Simulation summary

- CaRhCl6 (R-3, rhombohedral): r²SCAN calculated band-gap energy 0.00 eV